Simulation summary

Compound	Theory	Remark	p-type Schottky barrier [eV]
crystalline CrNb–amorphous Al2O3 interface, with 2 O/nm² at the interface	r2SCAN with HSE06 band edges	a learned potential made the glass; doubtful	4.406
crystalline HfWN2–amorphous HfO2 interface, with 4.5 O/nm² at the interface	r2SCAN with HSE06 band edges	a learned potential made the glass; doubtful	3.58